1. SiFBrI⁺ formation from gaseous SiF₂BrI⁺ by neutral loss of F: ωB97M-V//ωB97X-D3(BJ) (remark: not checked against measurements) fragmentation energy at 0 K 4.08 eV
2. tungsten (110) surface with adsorbed AlCl, surface cell area 1.14 nm²: RPBE//rev-vdW-DF2 (remark: not checked against measurements; a forced packing, past saturation) ΔE_ads per adsorbate (mean, 13.2 nm^-2, negative = exothermic) -1.59 eV
3. amorphous In-Ga-Zn oxide (In:Ga:Zn = 1:1:4), O atom (bonded to 1 In, 1 Ga and 1 Zn; 2.84 Å from the defect) at interstitial H (charge -1; as H on metal; nearest metals Ga at 1.5 Å, In at 2.3 Å, Zn at 2.5 Å, Zn at 2.5 Å and Zn at 3.1 Å): DFT (r2SCAN) (remark: not checked against measurements; a learned potential made the glass; usually not the lowest form at this charge; includes a lasting rearrangement of the glass; without the cell's charged background, about 0.2 eV higher per unit of positive charge; with the core hole its sign may differ) initial-state O 1s binding energy relative to the average for oxygen in the defect-free film -0.46 eV, initial-state O 1s core-level binding energy shift relative to the same atom in the defect-free structure -0.02 eV
4. a-InGaZnO (In:Ga:Zn = 2:2:1), O atom (bonded to 2 In and 1 Zn; 2.97 Å from the defect) at interstitial H (charge -1; as H on metal; nearest metals In at 1.9 Å, In at 2.0 Å, Zn at 2.5 Å, Ga at 2.7 Å and Zn at 3.1 Å): DFT (r2SCAN) (remark: not checked against measurements; a learned potential made the glass; usually not the lowest form at this charge; includes a lasting rearrangement of the glass; without the cell's charged background, about 0.2 eV higher per unit of positive charge; with the core hole its sign may differ) initial-state O 1s binding energy relative to the average for oxygen in the defect-free film -0.44 eV, initial-state O 1s core-level binding energy shift relative to the same atom in the defect-free structure -0.19 eV
5. parallel-stacked heterobilayer of HfS₂ on GaS sliding from the AbbA BcA to the AbbA CaB configuration, stacking written from the bottom layer up, anion sites capitalized, lattice mismatch fully accommodated by strain: optB86b-vdW (remark: not checked against measurements) unit-cell parameter 3.602 Å, change in the vacuum-to-vacuum electric potential difference, top minus bottom 66.7 mV, switchable 2D polarization (half the absolute change in out-of-plane dipole moment per unit area) 0.295 pC/m
6. amorphous SiO2 with 4.1 OH per nm², Si atom (in C2H6ClSi; bonded to 2 C and Cl, and to O of the surface) of the adsorbed product of the step O-H* + SiMe3Cl → O-SiMe2Cl* + CH4, coverage 0.69 per nm²: PBEsol ΔSCF on r2SCAN+rVV10 geometries (remark: its lab check passed, but had no case like this; one small patch, and a learned potential made the glass; the surface is metastable, as it has a lower form; the product may have lower forms) BE(Si 2p3/2) relative to E_vac of the surface prior to adsorption (single-line experimental calibration) 107.70 eV, Si 2p3/2 BE shift from the substrate signal -0.89 eV
7. F on O's site in amorphous Ga2O3, at an O site originally bonded to Ga at 1.86 Å, Ga at 1.86 Å, Ga at 1.91 Å: HISS (remark: a learned potential made the glass; not checked against measurements; one site in one model) reaction energy Er for occupying the vacant O site from ½F₂ (charge state going from 0 to +1, electron chemical potential at the CBM, negative if downhill) -3.20 eV, reaction energy Er for occupying the vacant O site from ½F₂ (charge state going from +2 to +1, electron chemical potential at the CBM, negative if downhill) -6.82 eV
8. indium(III) phosphide (InP), nitrogen replacing phosphorus, q = 0: DFT (r2SCAN) 4-atom average of the In net atomic charge (Bader) at 2.2 Å from the defect center 0.96 e, 11-atom average of the P net atomic charge (Bader) at 4.1 Å from the defect center -0.83 e, 4-atom average of the In net atomic charge (Bader) at 4.9 Å from the defect center 0.82 e
9. a-SiO_x with x = 1.75 (simulation cell: Si₄₀O₇₀), reaction Si-Si + HF → Si-F + H-Si of one molecule with one Si-Si bond, one scissile bond of 2.29 Å chosen for a low-energy transition state, 3 O and 1 Si around the attacked Si, 3 O and 1 Si around the leaving Si at 100°, 109° and 120° to the scissile bond: PBE0-D3(BJ) on r2SCAN+rVV10 geometries (remark: the same calculation in r2SCAN+rVV10 missed its lab check on reaction energies; the glass is a bond-switching model) ΔEr with respect to the isolated gas molecule and the empty glass host (exothermic if < 0) -0.95 eV
10. Al/Sc-terminated Al₃Sc(111) with one Sc atom 4.9 Å below the surface replaced by Mg: RPBE on rescaled rev-vdW-DF2 geometries (remark: the same calculation in rev-vdW-DF2 missed its lab check on pure metals) substitution energy E_sub (Mg on the Sc site, elemental solid reference states) 2.03 eV
11. diamond cubic Si (Fd-3m), Y on Si's site, charge 0, spin 1/2, about C1 symmetry, nucleus: Si with 4 Si at 2.35 to 2.36 Å, 5.32 Å from the atom with the most spin: PBEsol on HSE06 geometries (remark: sensitive to the k-mesh) net unpaired spin inside the atomic Voronoi polyhedron 0.016 electrons
12. gas-phase conversion of IrH(CO)₄ to Ir(SiH₃)(CO)₄ via silylation by SiH₄ with release of H₂: PW6B95-D3(BJ)//ωB97X-D3(BJ) (remark: not checked against measurements) enthalpy of activation at 298 K (singlet pathway, from separated reactants) 227.6 kJ mol⁻¹